an O vacancy near the interface of SiO2 on relaxed Si0.5Ge0.5(001), 3.1 Å into the amorphous SiO2 from interface 1, at a site bonded to 2 Si by HISS (remark: one site in one model; one charge is only metastable; not converged with the cell's size; the same calculation in HSE06 missed its lab check) -> transition level above valence band of Si0.5Ge0.5 (+2/+1) -0.52 eV, transition level above valence band of Si0.5Ge0.5 (+2/0) -1.52 eV
Ge vacancy with added 2 H near the interface of pseudomorphic Si0.5Ge0.5 on Si(001), located in Si₀.₅Ge₀.₅, interface 1 at a distance of 3.5 Å by r2SCAN (remark: one site in one model; the same calculation in HSE06 missed its lab check) -> transition level above valence band of Si0.5Ge0.5 (0/-1) 0.20 eV